Calculated properties

Task: estimate the HSE06 result for an oxygen monovacancy (V<sub>O</sub>) in AlLa<sub>3</sub>O<sub>6</sub> (Cmc2<sub>1</sub>, no. 36) (Wyck. 8b, frac. coords. 0.16 0.01 0.27).
Answer: (-/2-) level relative to the valence band maximum 5.53 eV and (-/2-) level's depth below the conduction band minimum 0.27 eV

Q: What does r²SCAN give for the (100) surface of Ti2Si (I4/mcm) (ending in half a plane of Si over Ti)?
A: The outward relaxation of surface Si atoms relative to the slab center is -0.07 angstrom.

Task: estimate the r2SCAN+rVV10 with HSE06 band edges result for oxygen at the sulfur position (O<sub>S</sub>) in BaS<sub>2</sub> (C2/c, no. 15) (defect formation energy minimized over growth conditions) (remark: further charges may be stable).
Answer: energy of formation for net charge +1 with the electron chemical potential at the VBM 1.32 eV and energy of formation for net charge 0 with the electron chemical potential at the VBM 1.93 eV

Task: estimate the r2SCAN with HSE06 band edges result for Ca on Cs's site in CsOH·2H2O (Pca21) (site 4a at 0.15 0.4 0.39) (remark: further charges may be stable).
Answer: (+/0) level relative to the valence band maximum 4.92 eV and (+/0) level's depth below the conduction band minimum 1.50 eV

Q: What does HSE06 give for Tb on Zn's site in CsTbZnSe3 (Cmcm) (remark: further charges may be stable; 4f levels left out)?
A: The (+/0) level relative to the valence band maximum is 2.45 eV and the (+/0) level's depth below the conduction band minimum is 0.53 eV.

Task: estimate the r2SCAN+rVV10 with HSE06 band edges result for magnesium at the copper position (Mg<sub>Cu</sub>) in BaCuSe<sub>3</sub>Y (Cmcm, no. 63) (defect formation energy minimized over growth conditions) (remark: further charges may be stable).
Answer: energy of formation for net charge +1 with the electron chemical potential at the VBM -0.54 eV and energy of formation for net charge 0 with the electron chemical potential at the VBM 1.19 eV

Q: What does r²SCAN give for AgAlO2 (Pna21)?
A: The formation energy per atom is -2.10 eV atom⁻¹.

Q: What does r2SCAN with HSE06 band edges give for Tb on Sn's site in BeSnAsP (I212121) (in the growth that favours it most)?
A: The formation energy with the Fermi level at midgap is 2.09 eV.

Task: estimate the r2SCAN with HSE06 band edges result for a barium-on-lanthanum antisite (Ba<sub>La</sub>) in BaLa<sub>2</sub>O<sub>4</sub> (Fd-3m, no. 227) (remark: further charges may be stable).
Answer: number of unpaired electrons per defect of charge 0 1 and number of unpaired electrons per defect of charge -1 0.00

Q: What does r²SCAN give for interstitial hafnium diffusion in 4H-CSi (+4 charge state)?
A: The migration energy for two-dimensional diffusion in the (0 0 1) plane is 2.25 eV and the migration barrier ΔE<sub>m</sub> in all three dimensions (upper limit) is 3.56 eV.

Q: What does r²SCAN give for the (30-1) surface of LaEr3S6 (P21/m) (ending in 2 S over S)?
A: The surface energy is 0.67 J/m2.

Task: estimate the r2SCAN+rVV10 with HSE06 band edges result for praseodymium on the germanium site in Ge2TeSe (Pm) (Wyckoff site 1a, x = 0, y = 0, z = 0) (remark: 4f levels left out).
Answer: (+/0) level relative to the valence band maximum 0.20 eV and (+/0) level's depth below the conduction band minimum 0.00 eV